{"compound": "a free-standing (101) film of 6 cation layers cut from tetragonal (P42/nmc) ZrO2", "system": "indexed on a 3.6 × 3.6 × 5.2 Å cell, with 2 H2O taken up on each face, doped with 1 Ti for Zr per 45 Å² cell, dopants in the outermost cation layer", "method": "r2SCAN on r2SCAN+rVV10 geometries", "remark": "not checked against measurements", "solution energy (taking up rutile TiO2 and giving off monoclinic ZrO2) [eV per Ti]": -0.140}